First-principles data

r2SCAN meta-GGA predicts that Al₂In₂Zn₃CdAs₄S₄ [Cmm2] has a bulk modulus K of 66 GPa.

HSE06 hybrid DFT gives lithium cadmium tin telluride (Li₂CdSnTe₄) [I4̄2m] a calculated minimum direct band gap of 1.61 eV.

r2SCAN+U gives β-MoO₃ a bulk modulus K of 40 GPa.

r2SCAN+rVV10 predicts that intermetallic ThBi₂ [P4/nmm] has a ΔE_f of -0.69 eV atom⁻¹.

r2SCAN meta-GGA gives the (0001) surface of HfTa2C [R-3m] an E_surf of 2.35 J m⁻².

HSE06 hybrid DFT gives V₇FeAg₇BaF₄₈ [C2/m] a calculated band gap of 1.07 eV.

r2SCAN meta-GGA predicts that Co₄Zr₃Ge₂Si₂ [Immm] has a ΔE_f of -0.72 eV atom⁻¹.

When CaSc2O4 (Pnma) is measured, the density is 3.89 g/cm³. r2SCAN meta-GGA gives calcium scandium oxide (CaSc₂O₄) [Pnma] a density ρ of 3.93 g/cm3, a decomposition energy ΔE_d (compound minus competing phases) of -16 meV atom⁻¹ and a crystal binding energy relative to isolated atoms of 6.75 eV atom⁻¹.